First-principles data

crystal & symmetry & system & method & result \\
\hline
CsZr2Se6 & Immm & wavelength: 633, thickness: 10 & r2SCAN, for the best-conducting or the mean polarisation & lowest plasmon excitation energy (polarization-averaged or polarized along the best-conducting direction) 14.43 eV; interband onset energy (interband ε₂ = 1, best-conducting or average polarisation) 1.46 eV \\
LuTl3 & Pm-3m & wavelength: 633, thickness: 10 & r2SCAN, for the best-conducting or the mean polarisation & lowest plasmon excitation energy (polarization-averaged or polarized along the best-conducting direction) 11.13 eV \\